Simulation summary

monoclinic WAs2 (tungsten diarsenide) (C2/m) by r2SCAN meta-GGA -> electronic DOS in a window of about ±0.4 eV centered on the Fermi energy 0.377 states/eV per atom
trigonal Au6CuInSn8 (P-3m1), Al replacing Sn (AlSn) (site 2 of 4), 1 in every 24 substituted by HSE06 hybrid DFT (remark: doubtful) -> electronic DOS in a window of about ±0.4 eV centered on the Fermi energy 0.294 states/eV per atom
rhombohedral Pd3Cu4 (R-3) by GAM (remark: doubtful) -> electronic DOS in a window of about ±0.4 eV centered on the Fermi energy 0.404 states/eV per atom
hexagonal Ti4GaC2S (P-6m2), Hg replacing Ga (HgGa), 1 in every 4 substituted by r2SCAN meta-GGA -> electronic DOS in a window of about ±0.4 eV centered on the Fermi energy 0.351 states/eV per atom
cubic Co23B6 (Fm-3m) by r2SCAN+rVV10 -> electronic DOS in a window of about ±0.4 eV centered on the Fermi energy 0.906 states/eV per atom, near-E_F spin polarization -61.75 %, highest spin magnetic moment among all atomic sites 2.230 μB
hexagonal Mn6IrCo (P-6m2) by DFT (PBEsol) -> electronic DOS in a window of about ±0.4 eV centered on the Fermi energy 1.085 states/eV per atom
TiPt2Al (P4/mmm), neutral Al vacancy, 32-atom cell by DFT-LDA -> electronic DOS in a window of about ±0.4 eV centered on the Fermi energy 0.660 states/eV per atom
monoclinic TaNb3Al12 (P2/m), neutral Nb antisite on the Al site (NbAl) (site 6 of 6), 32-atom host supercell by HSE06 hybrid DFT -> electronic DOS in a window of about ±0.4 eV centered on the Fermi energy 0.157 states/eV per atom
tetragonal Sr2Zn3Ga4Ge (P-4m2), neutral Sr antisite on the Zn site (SrZn) (4-fold site), 30-atom host supercell by DFT (PBEsol) -> electronic DOS in a window of about ±0.4 eV centered on the Fermi energy 0.312 states/eV per atom
orthorhombic BaSrAl4Ge4 (Cmmm) by WC -> electronic DOS in a window of about ±0.4 eV centered on the Fermi energy 0.237 states/eV per atom
tetragonal LaCoIrGe2 (I-4m2) by HSE06 hybrid DFT -> electronic DOS in a window of about ±0.4 eV centered on the Fermi energy 0.282 states/eV per atom
monoclinic Hf3Ta2AlC2 (Cm) by BEEF-vdW -> electronic DOS in a window of about ±0.4 eV centered on the Fermi energy 0.569 states/eV per atom
tetragonal SmRu2P2 (I4/mmm) by DFT (PBEsol) -> electronic DOS in a window of about ±0.4 eV centered on the Fermi energy 1.683 states/eV per atom, near-E_F spin polarization 78.58 %, highest spin magnetic moment among all atomic sites 5.536 μB
Ta3MoS6Se2 (Imm2), neutral Se interstitial, 24-atom cell by rVV10 -> electronic DOS in a window of about ±0.4 eV centered on the Fermi energy 0.384 states/eV per atom
Hf4PdCu (P4/mmm), neutral Pd-on-Cu antisite, 54-atom cell by DFT-LDA -> electronic DOS in a window of about ±0.4 eV centered on the Fermi energy 0.655 states/eV per atom
CrMn2Co (Fm-3m), Zn substituting for Co, 1 in 8 by r2SCAN meta-GGA (remark: doubtful) -> electronic DOS in a window of about ±0.4 eV centered on the Fermi energy 0.345 states/eV per atom, near-E_F spin polarization 70.08 %, M_tot per cell 39 μB, highest spin magnetic moment among all atomic sites 3.470 μB